Simulation summary

With revPBE, we obtain for rhombohedral Al4C3 ((0001)-plane biaxial strain: +4.5%) a softest optical mode frequency at q = 0 (negative if unstable) of 167.1 cm^-1. Calculations on a 2D sheet of GaS (uniaxial ΔL/L_0 = +1.5% along the in-plane direction orthogonal to a shortest lattice vector) with PBEsol yield a calculated minimum direct band gap of 2.691 eV. With PET-OMat-S+D3(BJ) (machine-learned potential), we obtain for monoclinic Ti3SiO8 in C2/m ((001)-plane biaxial strain: -1%) an E_strain of 2.292 meV/atom and an avg. in-plane stress (+ = tension) of -3.858 GPa. With PET-OMAD-S (machine-learned potential), we obtain for orthorhombic MoGeSi in Pmc2_1 a compression modulus of 179 GPa. Calculations on a 2D sheet of MoW2S6 with PBEsol yield an EA of 3.98 eV. Calculations on 2H-CuGaO2 in P6_3/mmc with PBEsol+D3(BJ) yield a softest optical mode frequency at q = 0 (negative if unstable) of 46.44 cm^-1. Calculations on a 2D sheet of CaCl2 (uniaxial ΔL/L_0 = -3% along the in-plane direction orthogonal to a shortest lattice vector) with PBEsol yield an EA of 2.54 eV. With PBE, we obtain for rhombohedral ScNbS3 in R-3 (remark: doubtful) a mean density of states in a window of roughly ±0.2 eV centred on E_F of 0.537 states/eV per atom.